Computed values

Within r²SCAN, AuNb4Ta4 (I4/mmm) is found to have an average net Bader charge per Ta atom of 0.20 e, an average net Bader charge per Nb atom of 0.20 e and an average net Bader charge per Au atom of -1.60 e.